Simulation summary

We ran r2SCAN meta-GGA on B diffusion along the bcc Mo Σ3[1-10](112) STGB (remark: this method missed its lab check) and found that its segregation energy referenced to the solute's lowest-energy site in bulk Mo (negative values favor segregation) is -1.32 eV.